Calculated properties

compound & symmetry & case & experiment & functional & result \\
\hline
TlGa2I3(013) surface & P2_1/m & - & - & r²SCAN+rVV10 & surface energy 0.2 J/m^2 \\
Cu3Co2AlO6 & P-3m1 & - & - & r²SCAN+U & mean atomic volume 10 Å³ per atom \\
RhSn & P-62m & - & - & r2SCAN & r2SCAN square-wire resistivity ρ (w = 8 nm, T = 300 K) 4.9 uOhm cm \\
NaMoO2 & P63/mmc & - & - & r²SCAN+U & maximum local magnetic moment 1.76 μB; μ0M 0.00 T; lowest energy among non-FM spin configurations, referenced to FM -120 meV per magnetic atom \\
SrLaNb2O3N3 & P1 & - & - & HSE06 & mean atomic volume 13 Å³ per atom \\
LiGa3 & P4_2/mnm & - & - & r2SCAN & formation energy per atom 0.1 eV per atom \\
ScAl5N5 & P3m1 & - & - & r²SCAN, from the optical spectrum & Drude plasma frequency 2.01 eV \\
HfAl4C4 & R-3m & temperature: 300 & - & HSE06 & phonon thermal conductivity in the direction of highest conductivity at 300 K from HSE06 Boltzmann transport calculations 26.69 W m⁻¹ K⁻¹; direction-averaged LTC in the isotopically pure limit at 300 K (phonon BTE at the HSE06 level) 21.16 W m⁻¹ K⁻¹; τ_4ph⁻¹/τ_tot⁻¹ for heat-carrying phonons at T = 300 K (HSE06, Boltzmann equation) 3.2 %; MFP below which phonons contribute 50% of κ_lat at 300 K (HSE06, BTE) 33.5 nm; a-axis lattice thermal conductivity at 300 K (BTE, HSE06) 26.69 W m⁻¹ K⁻¹; κL along b at 300 K (BTE, HSE06) 26.69 W m⁻¹ K⁻¹ \\
ThAl2 & P6/mmm & - & density = 6.84 g/cm³ (AlB2 type, powder, experimental density) & PBEsol & ρ 6.95 g/cm^3; formation energy ΔEcp relative to the most competing phases -34 meV/atom; density of states at the Fermi level 0.20 per eV per atom \\
ScWC2 & R-3m & - & - & anisotropic Eliashberg theory in r²SCAN & r2SCAN superconducting critical temperature from the anisotropic Eliashberg equations 17.3 K \\
PbCdF6(01-12) surface & R-3 & - & - & r2SCAN & ionization potential 10.1 eV \\
Zn2TeS & I-42d & - & - & r²SCANh & static dielectric constant ε0 10 \\